Task: estimate the G0W0@ωB97X-D3(BJ)//ωB97X-D3(BJ) result for gaseous In(NH2)(NHtBu)2 (name: amidobis(tert-butylamido)indium) (remark: not checked against measurements).
Answer: IE of occupied level 2, numbered from the top with degenerate levels merged 8.5 eV, IE of occupied level 3, numbered from the top with degenerate levels merged 9.4 eV, IE of occupied level 4, numbered from the top with degenerate levels merged 10.7 eV, IE of occupied level 5, numbered from the top with degenerate levels merged 11.1 eV, IE of occupied level 6, numbered from the top with degenerate levels merged 11.9 eV and IE of occupied level 7, numbered from the top with degenerate levels merged 12.1 eV

Q: What does G0W0@ωB97X-D3(BJ)//ωB97X-D3(BJ) give for gaseous Mg(OEt)2 (name: diethoxomagnesium) (remark: not checked against measurements)?
A: The IE of occupied level 2, numbered from the top with degenerate levels merged is 13.0 eV, the IE of occupied level 3, numbered from the top with degenerate levels merged is 13.2 eV, the IE of occupied level 4, numbered from the top with degenerate levels merged is 14.0 eV, the IE of occupied level 5, numbered from the top with degenerate levels merged is 15.3 eV, the IE of occupied level 6, numbered from the top with degenerate levels merged is 15.5 eV and the IE of occupied level 7, numbered from the top with degenerate levels merged is 15.7 eV.

Q: What does G0W0@ωB97X-D3(BJ)//ωB97X-D3(BJ) give for gaseous SrO (name: strontium monoxide) (remark: not checked against measurements)?
A: The IE of occupied level 2, numbered from the top with degenerate levels merged is 6.2 eV and the IE of occupied level 3, numbered from the top with degenerate levels merged is 21.6 eV.

Task: estimate the G0W0@ωB97X-D3(BJ)//ωB97X-D3(BJ) result for gaseous TeO2 (name: tellurium dioxide) (remark: not checked against measurements).
Answer: IE of occupied level 2, numbered from the top with degenerate levels merged 11.3 eV, IE of occupied level 3, numbered from the top with degenerate levels merged 13.4 eV, IE of occupied level 4, numbered from the top with degenerate levels merged 13.7 eV, IE of occupied level 5, numbered from the top with degenerate levels merged 13.8 eV, IE of occupied level 6, numbered from the top with degenerate levels merged 19.3 eV and IE of occupied level 7, numbered from the top with degenerate levels merged 28.7 eV

Q: What does G0W0@ωB97X-D3(BJ)//ωB97X-D3(BJ) give for gaseous SnEt2Cl2 (name: dichlorodiethyltin) (remark: not checked against measurements)?
A: The IE of occupied level 2, numbered from the top with degenerate levels merged is 11.1 eV, the IE of occupied level 3, numbered from the top with degenerate levels merged is 11.4 eV, the IE of occupied level 4, numbered from the top with degenerate levels merged is 11.9 eV, the IE of occupied level 5, numbered from the top with degenerate levels merged is 12.2 eV, the IE of occupied level 6, numbered from the top with degenerate levels merged is 12.6 eV and the IE of occupied level 7, numbered from the top with degenerate levels merged is 13.1 eV.

Q: What does G0W0@ωB97X-D3(BJ)//ωB97X-D3(BJ) give for gaseous GaF3(thf) (name: trifluoro(tetrahydrofuran)gallium) (remark: not checked against measurements)?
A: The IE of occupied level 2, numbered from the top with degenerate levels merged is 13.4 eV, the IE of occupied level 3, numbered from the top with degenerate levels merged is 13.6 eV, the IE of occupied level 4, numbered from the top with degenerate levels merged is 13.7 eV, the IE of occupied level 5, numbered from the top with degenerate levels merged is 13.8 eV, the IE of occupied level 6, numbered from the top with degenerate levels merged is 14.0 eV and the IE of occupied level 7, numbered from the top with degenerate levels merged is 14.9 eV.

Q: What does G0W0@ωB97X-D3(BJ)//ωB97X-D3(BJ) give for gaseous AlH2Et (name: ethyldihydridoaluminium) (remark: not checked against measurements)?
A: The IE of occupied level 2, numbered from the top with degenerate levels merged is 11.2 eV, the IE of occupied level 3, numbered from the top with degenerate levels merged is 12.6 eV, the IE of occupied level 4, numbered from the top with degenerate levels merged is 13.0 eV, the IE of occupied level 5, numbered from the top with degenerate levels merged is 13.9 eV, the IE of occupied level 6, numbered from the top with degenerate levels merged is 15.0 eV and the IE of occupied level 7, numbered from the top with degenerate levels merged is 15.3 eV.

Q: What does G0W0@ωB97X-D3(BJ)//ωB97X-D3(BJ) give for gaseous GaCl2(StBu) (name: (tert-butanethiolato)dichlorogallium) (remark: not checked against measurements)?
A: The IE of occupied level 2, numbered from the top with degenerate levels merged is 10.8 eV, the IE of occupied level 3, numbered from the top with degenerate levels merged is 11.6 eV, the IE of occupied level 4, numbered from the top with degenerate levels merged is 11.6 eV, the IE of occupied level 5, numbered from the top with degenerate levels merged is 11.8 eV, the IE of occupied level 6, numbered from the top with degenerate levels merged is 12.3 eV and the IE of occupied level 7, numbered from the top with degenerate levels merged is 12.6 eV.

Task: estimate the G0W0@ωB97X-D3(BJ)//ωB97X-D3(BJ) result for gaseous ZnCl2(thf) (name: dichloro(tetrahydrofuran)zinc) (remark: not checked against measurements).
Answer: IE of occupied level 2, numbered from the top with degenerate levels merged 11.3 eV, IE of occupied level 3, numbered from the top with degenerate levels merged 11.7 eV, IE of occupied level 4, numbered from the top with degenerate levels merged 11.9 eV, IE of occupied level 5, numbered from the top with degenerate levels merged 12.5 eV, IE of occupied level 6, numbered from the top with degenerate levels merged 12.9 eV and IE of occupied level 7, numbered from the top with degenerate levels merged 13.4 eV

Q: What does G0W0@ωB97X-D3(BJ)//ωB97X-D3(BJ) give for gaseous MgI2 (name: magnesium diiodide) (remark: not checked against measurements)?
A: The IE of occupied level 2, numbered from the top with degenerate levels merged is 10.9 eV, the IE of occupied level 3, numbered from the top with degenerate levels merged is 11.8 eV and the IE of occupied level 4, numbered from the top with degenerate levels merged is 20.8 eV.